Relaxed structures from a DFT study of a Si vacancy near the interface of Si3N4 on Si(111)

They can include metastable forms and reference structures, such as a clean host or a free molecule. Learned potentials proposed many of the starting structures, and made any amorphous part.

A periodic cell (H50N166Si343, charge -2), relaxed in HSE06:
559
Lattice="11.5491 13.3358 0 -11.5491 13.3358 0 -0.9832 0.6514 26.3475" pbc="T T T"
Si 1.613 3.383 0.502
Si -4.107 6.5 0.467
Si -0.396 6.677 0.475
Si 1.606 16.722 0.495
Si -4.126 19.827 0.454
Si -0.418 20.013 0.478
Si 3.61 6.912 0.565
Si 3.608 20.261 0.574
Si -5.858 10.209 0.718
Si 1.782 10.176 0.658
Si 5.687 10.196 0.711
Si -0.326 13.648 0.726
Si 11.234 13.65 0.734
Si -6.272 16.928 0.698
Si 5.284 16.934 0.71
Si 1.778 23.518 0.661
Si -8.053 13.524 0.763
Si 3.491 13.522 0.773
Si -2.224 10.231 0.933
Si -2.231 23.564 0.933
Si -2.196 3.382 1.005
Si -2.211 16.715 1
Si -4.066 13.522 1.15
Si 7.491 13.517 1.147
Si 1.647 5.676 1.209
Si 1.638 19.02 1.189
Si -0.228 8.991 1.275
Si -0.235 22.329 1.271
Si 7.473 8.841 1.397
Si -4.071 8.85 1.399
Si -7.864 9.107 1.466
Si 3.685 9.091 1.455
Si -9.965 12.4 1.506
Si 1.575 12.394 1.493
Si 5.469 12.398 1.545
Si -6.11 19.084 1.54
Si 5.446 19.099 1.529
Si -2.21 5.659 1.61
Si -6.084 12.406 1.566
Si -8.06 15.716 1.582
Si 3.486 15.72 1.571
Si -4.292 15.811 1.628
Si 7.268 15.81 1.612
Si -2.237 18.989 1.611
Si -0.216 2.409 1.736
Si -0.227 15.745 1.719
Si -2.119 12.423 1.8
Si 9.438 12.42 1.8
Si 1.673 5.677 3.706
Si -0.224 9.009 3.729
Si 1.659 19.023 3.671
Si -0.231 22.346 3.725
Si -4.104 8.984 3.802
Si 3.634 9.046 3.82
Si 7.441 8.972 3.802
Si -7.917 9.074 3.836
Si -9.914 12.406 3.888
Si -6.074 12.42 3.915
Si 1.626 12.394 3.866
Si 5.483 12.406 3.888
Si -7.996 15.72 3.936
Si 3.552 15.724 3.917
Si 7.389 15.756 3.95
Si -6.053 19.066 3.917
Si 5.507 19.089 3.892
Si -2.18 5.705 3.958
Si -0.256 15.715 4.031
Si -4.185 15.751 3.975
Si -2.234 19.029 3.966
Si -0.233 2.379 4.052
Si -2.13 12.392 4.083
Si 9.426 12.39 4.082
Si 1.692 21.238 4.535
Si -2.153 7.949 4.631
Si 1.693 7.899 4.554
Si 7.422 11.244 4.602
Si -4.133 11.252 4.615
Si 3.57 11.268 4.614
Si 3.562 17.956 4.636
Si -2.156 21.276 4.629
Si -0.215 4.617 4.719
Si 3.563 4.602 4.697
Si 5.518 7.945 4.692
Si -6.03 7.96 4.685
Si -0.221 11.21 4.691
Si -7.979 11.292 4.67
Si 1.664 14.593 4.748
Si 5.484 14.623 4.71
Si -0.246 17.963 4.662
Si 7.417 17.966 4.716
Si -0.216 24.546 4.692
Si -9.87 14.596 4.804
Si -6.08 14.627 4.774
Si -2.229 14.64 4.765
Si 9.334 14.64 4.758
Si -4.171 17.939 4.801
Si 1.692 7.901 6.95
Si 1.686 21.24 6.924
Si -2.174 7.942 6.994
Si 5.502 7.944 7.047
Si -6.042 7.966 7.037
Si -7.968 11.335 7.031
Si -4.15 11.288 6.992
Si -0.243 11.269 7.032
Si 3.584 11.272 6.96
Si 7.407 11.274 6.977
Si -0.282 17.939 7.029
Si 3.577 17.937 7.024
Si -2.185 21.265 6.993
Si -0.237 24.608 7.032
Si -4.112 4.622 7.058
Si -0.214 4.581 7.107
Si -6.084 14.627 7.142
Si -2.234 14.616 7.115
Si 1.665 14.606 7.095
Si 5.506 14.622 7.061
Si 9.339 14.619 7.105
Si -7.974 17.904 7.106
Si -9.849 14.617 7.164
Si -4.197 17.903 7.177
Si 1.683 10.141 7.725
Si -2.208 10.179 7.722
Si -2.201 23.506 7.713
Si 1.69 23.47 7.708
Si -4.12 6.847 7.797
Si -0.241 6.825 7.775
Si 3.596 6.796 7.837
Si -6.065 10.195 7.817
Si 5.493 10.181 7.803
Si -0.276 13.513 7.849
Si 3.603 13.471 7.8
Si 3.598 20.147 7.803
Si -4.125 20.163 7.809
Si -0.241 20.16 7.761
Si -2.197 3.503 7.87
Si -11.809 13.518 7.86
Si -4.166 13.496 7.903
Si 7.405 13.489 7.866
Si -2.215 16.829 7.892
Si 1.641 16.847 7.854
Si 5.525 16.849 7.861
Si 1.691 3.484 8.039
Si -7.951 13.509 8.009
Si -6.116 16.792 8.105
Si -2.218 10.199 10.045
Si 1.681 10.182 10.049
Si -2.203 23.522 10.036
Si 1.677 23.497 10.02
Si -4.138 6.837 10.146
Si -0.248 6.847 10.117
Si 3.622 13.466 10.134
Si -0.248 20.145 10.108
Si -2.222 3.481 10.238
Si 3.611 6.774 10.207
Si -6.064 10.211 10.177
Si 5.488 10.187 10.168
Si -11.787 13.56 10.228
Si -0.273 13.552 10.221
Si 5.557 16.847 10.248
Si 1.63 16.853 10.232
Si 3.617 20.124 10.173
Si -4.144 20.167 10.151
Si -4.192 13.49 10.299
Si 7.4 13.485 10.261
Si -2.237 16.799 10.264
Si -7.952 13.706 10.388
Si 1.748 3.489 10.478
Si -6.181 16.761 10.612
Si -0.273 9.101 10.719
Si -0.259 22.405 10.705
Si 3.552 9.022 10.84
Si -4.118 9.073 10.839
Si -9.818 12.373 10.811
Si 3.602 15.699 10.832
Si -4.103 22.405 10.835
Si 3.554 22.364 10.831
Si -2.199 5.744 10.869
Si -2.204 12.384 10.895
Si 1.683 12.4 10.875
Si 9.383 12.379 10.876
Si -2.204 19.066 10.87
Si 1.639 5.779 11.034
Si 1.676 19.091 11.009
Si -0.298 2.476 11.11
Si -6.137 12.377 11.129
Si 5.472 12.365 11.108
Si -0.293 15.78 11.125
Si -5.991 19.068 11.14
Si 5.544 19.063 11.103
Si -4.132 15.687 11.218
Si 7.438 15.688 11.162
Si -8.101 15.919 12.102
Si -0.284 9.098 13.007
Si -0.283 22.421 12.993
Si -9.877 12.431 13.125
Si 3.622 15.697 13.131
Si 3.474 22.402 13.147
Si -2.18 5.802 13.19
Si -4.145 9.081 13.157
Si 3.472 9.051 13.153
Si -2.175 12.353 13.219
Si 9.383 12.353 13.197
Si 1.669 12.461 13.21
Si -2.199 19.136 13.19
Si -4.154 22.42 13.151
Si 1.793 5.835 13.405
Si 1.775 19.146 13.398
Si -0.268 2.576 13.523
Si 5.403 12.327 13.544
Si 5.598 19.081 13.549
Si -6.118 12.346 13.552
Si -9.742 14.765 13.63
Si 7.493 15.645 13.639
Si -0.282 15.903 13.558
Si -5.954 19.085 13.555
Si -4.065 15.613 13.656
Si -2.183 8.042 13.87
Si -0.204 11.268 13.889
Si -7.889 17.735 13.863
Si -2.183 21.38 13.866
Si -0.192 24.6 13.865
Si -6.117 8.105 13.992
Si 5.436 8.095 14.002
Si -4.101 11.24 14.024
Si 7.455 11.255 14.004
Si 1.686 14.712 14.026
Si 1.52 8.076 14.074
Si 3.652 17.826 14.086
Si 1.53 21.409 14.063
Si -0.229 5.041 14.192
Si 3.39 11.131 14.162
Si -8.141 11.153 14.157
Si -6.262 14.61 14.202
Si -0.252 18.37 14.196
Si -3.908 4.662 14.329
Si -2.002 14.412 14.304
Si 9.575 14.408 14.287
Si 5.342 14.558 14.335
Si -3.918 17.973 14.322
N -9.401 14.728 15.358
H -3.892 11.024 15.491
H 7.629 11.065 15.477
N -7.978 17.151 15.504
N -1.876 8.217 15.593
N -6.174 8.705 15.619
N 5.41 8.763 15.604
N 0.155 11.235 15.628
N -1.871 21.556 15.588
N 0.137 24.55 15.604
N 1.978 14.791 15.735
N 3.549 17.221 15.692
N -0.54 5.879 15.816
N 1.033 8.447 15.799
N -8.548 10.469 15.808
N 3.003 10.476 15.811
H -9.595 13.822 15.768
H -4.413 15.428 15.78
H 7.114 15.489 15.798
N -0.545 19.209 15.812
N 1.038 21.772 15.787
N -1.683 13.586 15.865
N 9.865 13.589 15.855
H -2.16 22.46 15.947
N -3.459 4.816 16.029
H -2.18 9.116 15.953
N -6.703 14.531 16.014
N -3.452 18.132 16.02
N 4.8 14.574 16.068
Si -8.124 15.532 16.136
H -5.415 8.37 16.205
H 6.192 8.467 16.181
Si -0.424 7.622 16.303
Si 1.332 10.118 16.316
Si 3.363 15.582 16.305
Si -0.421 20.953 16.297
Si 1.327 23.453 16.3
H 1.548 14.127 16.381
H -0.312 3.187 16.638
Si -1.833 5.022 16.625
Si -7.249 9.587 16.622
Si 4.313 9.603 16.611
Si -1.837 18.347 16.626
Si -0.553 25.748 16.642
Si -0.574 12.404 16.664
H -0.292 16.526 16.671
N -1.277 3.402 16.846
N -4.333 15.544 16.791
N 7.169 15.595 16.809
N -1.264 16.734 16.855
Si -7.535 17.682 17.128
Si -2.774 13.369 17.196
Si 8.791 13.365 17.196
Si -4.439 17.244 17.221
N -4.482 12.994 17.27
N 7.064 13.021 17.276
Si -5.581 14.465 17.325
Si 7.113 17.287 17.259
Si 4.039 17.733 17.282
Si 5.963 14.495 17.375
N -5.935 17.882 17.421
H 3.256 7.644 17.467
H -3.366 7.896 17.54
N 5.64 17.957 17.518
H 3.228 20.981 17.513
H -3.36 21.238 17.528
H 2.005 5.469 17.572
H -8 12.425 17.594
H 3.524 12.432 17.585
N -6.316 10.564 17.688
N 5.233 10.585 17.68
N -1.864 11.916 17.676
N -10.816 13.037 17.652
N 0.662 13.059 17.736
N -8.299 16.16 17.746
H 2.006 18.769 17.676
N -1.841 25.259 17.672
N 3.677 8.519 17.764
N 3.666 21.853 17.794
N 2.947 5.489 17.944
H -10.871 14.018 17.887
N 3.277 16.211 17.89
N -0.705 8.164 18.043
N 1.002 10.405 18.022
Si -4.92 11.501 18.038
Si 6.628 11.517 18.041
N 2.944 18.862 18.045
N -0.699 21.496 18.037
N 0.987 23.749 18.008
N -1.979 5.822 18.147
N -1.983 19.156 18.144
H 0.313 13.886 18.212
Si -1.904 2.725 18.276
Si -1.91 16.053 18.276
Si -2.27 7.447 18.389
N -2.151 14.378 18.44
N 9.385 14.39 18.431
Si -2.267 20.783 18.379
N -3.683 10.361 18.537
N 7.867 10.374 18.526
N -8.306 12.153 18.521
N 3.229 12.159 18.516
N -3.371 3.625 18.641
N -3.381 16.951 18.625
Si -9.975 11.939 18.687
Si 1.563 11.936 18.71
H -1.466 5.388 18.904
H -1.486 18.72 18.91
Si 0.094 9.343 19.033
N -6.417 14.76 18.968
N 5.145 14.771 19.019
Si 0.095 22.681 19.027
H 0.159 3.518 19.143
Si -2.294 11.221 19.142
Si -2.286 24.561 19.134
Si -7.075 11.155 19.188
Si 4.465 11.158 19.176
H 0.137 16.871 19.152
Si -7.105 8.386 19.299
Si 4.447 8.384 19.271
Si -7.794 15.885 19.336
N -0.6 2.911 19.419
N -5.413 8.115 19.38
N -0.604 16.241 19.427
N -5.41 21.459 19.36
N -5.641 12.065 19.486
N 5.899 12.067 19.49
H -4.218 14.415 19.529
Si 3.78 15.896 19.452
H 7.336 14.418 19.551
Si 3.086 5.563 19.658
Si -4.193 9.253 19.679
Si -4.189 22.594 19.666
Si 3.087 18.915 19.752
Si -2.86 14.007 19.939
Si 8.701 14.01 19.938
H -9.887 14.981 19.902
H 1.652 15.085 19.926
N -3.067 7.78 19.995
N -1.193 10.159 20.009
N -3.068 21.117 19.981
N -1.196 23.491 20.004
N 3.704 7.113 20.087
Si -5.968 13.593 20.142
Si -3.751 4.18 20.176
Si 5.595 13.586 20.172
N -7.484 17.487 20.191
Si -3.763 17.517 20.156
N 3.711 20.467 20.15
N -4.931 5.419 20.305
N 1.191 8.992 20.347
N -7.413 9.813 20.272
N 4.133 9.807 20.252
N -2.945 12.332 20.321
N 8.606 12.334 20.312
N 4.076 17.5 20.279
N -4.951 18.754 20.259
N 1.192 22.339 20.345
N -10.038 11.963 20.427
N 1.517 11.96 20.446
N -9.098 15.329 20.439
N 1.537 6.091 20.495
Si -4.71 7.019 20.48
N 2.456 15.322 20.499
N 1.535 19.444 20.546
Si -4.714 20.351 20.453
Si 2.215 7.671 20.8
H -2.459 7.886 20.812
Si 2.208 21.028 20.832
H -2.463 21.218 20.8
N -2.261 4.523 20.941
N -2.275 17.865 20.932
Si -1.167 3.162 20.991
Si -1.184 16.501 20.994
N -2.384 15.161 21.15
N -4.338 9.933 21.217
N 7.215 9.933 21.206
N -7.173 12.949 21.243
N 9.182 15.156 21.153
N -4.782 16.583 21.213
N 6.782 16.574 21.233
Si -6.06 17.745 21.178
Si 5.518 17.751 21.23
N 4.382 12.958 21.268
Si 1.369 10.476 21.365
Si 1.363 23.825 21.361
N -4.988 14.006 21.549
Si -8.777 12.512 21.595
Si 2.779 12.503 21.618
N 6.582 13.991 21.572
Si -3.799 11.545 21.707
Si 7.747 11.547 21.702
N 0.337 3.909 21.776
Si -1.327 10.098 21.783
N 0.32 17.255 21.786
Si -1.332 23.433 21.779
Si 0.675 5.569 21.873
Si 0.661 18.912 21.908
Si 3.776 9.635 22.015
Si -7.781 9.654 22.033
Si -3.946 15.308 21.959
Si 7.624 15.3 21.972
N -5.009 20.685 22.129
N -5.011 7.358 22.154
Si -9.463 15.315 22.166
Si 2.091 15.292 22.211
N -8.809 10.943 22.328
N 2.752 10.922 22.329
N 2.745 8.239 22.352
N 2.723 21.603 22.382
Si -2.106 5.036 22.528
N -0.824 6.203 22.518
Si -4.945 8.982 22.546
N 0.159 10.429 22.517
Si -6.058 13.143 22.548
Si -2.121 18.371 22.524
N -0.843 19.541 22.532
Si -4.935 22.308 22.532
N 0.153 23.767 22.515
N -2.42 11.161 22.599
Si 5.5 13.139 22.572
N -2.423 24.501 22.594
N -9.119 13.694 22.73
N -1.929 8.693 22.757
N 2.439 13.672 22.771
N -6.368 18.32 22.838
N -1.936 22.032 22.756
N 5.205 18.321 22.879
N 5.088 9.545 23.047
N -5.01 11.902 22.993
N 6.537 11.886 22.998
H 2.621 5.488 23.064
N -6.467 9.563 23.064
H 2.6 18.822 23.115
N -10.926 15.272 23.183
N 0.615 15.261 23.188
N -8.211 16.039 23.223
N -3.474 5.515 23.329
N 1.7 5.878 23.251
N 3.347 16.026 23.256
N -3.494 18.84 23.322
N 1.681 19.224 23.289
N -1.584 3.622 23.414
Si -5.073 6.113 23.397
N -1.602 16.947 23.405
Si -5.093 19.44 23.371
Si 0.114 3.535 23.487
Si 0.095 16.859 23.486
Si -1.054 7.47 23.65
N -3.742 15.241 23.659
N 7.827 15.245 23.671
Si -1.073 20.81 23.661
Si 1.984 7.533 23.755
Si -2.637 9.917 23.786
Si 1.968 20.883 23.778
Si -2.643 23.259 23.783
N -6.589 13.91 23.99
N 4.976 13.906 24.015
Si -8.253 14.423 24
Si 3.309 14.411 24.032
Si -7.153 17.192 23.984
Si 4.409 17.186 24.009
N 0.44 8.201 24.123
N -4.259 9.544 24.076
Si 5.948 10.647 24.058
Si -5.596 10.669 24.065
N 0.419 21.543 24.139
N -4.259 22.866 24.068
Si 0.195 9.935 24.174
Si 0.185 23.279 24.176
Si -5.198 14.863 24.549
Si -2.407 2.674 24.593
Si 6.372 14.863 24.561
Si -2.43 16.004 24.585
N -1.373 10.149 24.906
Si -10.945 15.058 24.891
Si 0.596 15.052 24.898
N -5.952 16.321 24.862
N 5.614 16.317 24.883
N -1.382 23.498 24.905
Si -3.177 5.701 25.012
H 3.908 7.937 24.968
H -9.532 11.189 24.972
H 2.027 11.178 24.973
Si -3.205 19.034 25.005
H 3.891 21.321 24.973
N -1.846 6.869 25.136
N -4.826 19.78 25.145
N -1.877 20.206 25.14
N 0.644 3.496 25.164
N -4.797 6.451 25.163
N 2.96 7.636 25.165
H 4.958 12.241 25.216
H -6.599 12.26 25.221
N 0.631 16.827 25.16
H -5.273 16.991 25.217
H 6.295 16.991 25.227
N 2.955 20.99 25.177
N 1.131 10.819 25.271
H -1.411 11.066 25.33
N -1.194 14.808 25.348
H -8.189 18.888 25.317
H 3.382 18.899 25.325
N 1.123 24.162 25.272
H -1.421 24.418 25.323
N -1.179 1.477 25.355
N 5.068 11.239 25.373
N -6.472 11.261 25.384
N -9.374 14.333 25.369
N 2.167 14.331 25.383
N -7.668 18.022 25.383
N 3.889 18.026 25.396
N -2.995 4.036 25.605
H -3.891 13.333 25.608
H 7.68 13.325 25.611
N -3.017 17.368 25.598
H -3.391 11.263 25.841
H 8.141 11.258 25.842
N -4.492 14.106 25.861
N 7.08 14.099 25.865
